{"formula": "Ba4RhP", "sg": "C2/m", "case": "-1.6% biaxial strain in the (001) plane", "xc": "r2SCAN meta-GGA", "longest P–X distance (X = first-shell neighbor) [angstrom]": 3.146, "strain perpendicular to the (001) plane [%]": 0.948}
{"formula": "ordered In0.8Al0.2P0.6Sb0.4", "sg": "Imm2, No. 44", "case": "under an applied pressure of 8 GPa", "xc": "HSE06 hybrid DFT", "longest P–X distance (X = first-shell neighbor) [angstrom]": 2.504, "volume strain εV [%]": -9.961}
{"formula": "Al3 As5 Ga4 P2", "sg": "Imm2, No. 44", "case": "under an applied pressure of 4 GPa", "xc": "HSE06 hybrid DFT", "longest P–X distance (X = first-shell neighbor) [angstrom]": 2.357, "volume strain εV [%]": -4.471}
{"formula": "As1 Na6 P1 S8", "sg": "Pm, No. 6", "case": "ε_[001] = -2%, uniaxial", "xc": "r2SCAN meta-GGA", "longest P–X distance (X = first-shell neighbor) [angstrom]": 2.045, "average Poisson strain [%]": 0.845}
{"formula": "Al1 Ga6 P1 Sb6", "sg": "Imm2, No. 44", "case": "-1% equibiaxial strain in (001)", "xc": "HSE06 hybrid DFT", "longest P–X distance (X = first-shell neighbor) [angstrom]": 2.472, "strain perpendicular to the (001) plane [%]": 0.864}
{"formula": "ordered In0.75Ga0.25P0.75Sb0.25", "sg": "Cm, No. 8", "case": "ε_[010] = -3%, uniaxial", "xc": "r2SCAN meta-GGA", "longest P–X distance (X = first-shell neighbor) [angstrom]": 2.648, "average Poisson strain [%]": 0.748}